Calculated properties

BaW2O6(TeO3) (space group Pnma) was studied in DFT (r2SCAN), where its electron density of states mass equals 12 m_e, its effective density of conduction states at 300 K equals 1e+21 per cm³, its distance to the next conduction band equals 0.00 eV, its hole mass equals 6.2 m_e, its hole density of states mass equals 7.3 m_e and its effective density of valence states at 300 K equals 5e+20 per cm³.

Within r2SCAN shifted to the HSE06 gap, monoclinic Cd2SiF8 (space group C2/m, No. 12) is found to have a refractive index at 589 nm (along b) of 1.48, a refractive index at 589 nm (nearly perpendicular to the ab plane) of 1.50 and a refractive index at 589 nm (at 9° from a) of 1.51.

Within DFT (r2SCAN), tetragonal ordered Hf0.8Zr0.2N (space group I4/m, No. 87) is found to have a shear modulus of 161 GPa, a Young's modulus of 405 GPa, a Poisson ratio of 0.26, a density of 12.4 g/cm³, a hydrostatic bulk modulus of 279 GPa and a universal anisotropy index of 0.50.

rhombohedral Mg2RhIrO6 (space group R3, No. 146) was studied in DFT (r2SCAN), where its nearest neighbours (Ir–O) equals 1.98 Å, its nearest neighbours (Mg–O) equals 1.99 Å and its nearest neighbours (Rh–O) equals 2.02 Å.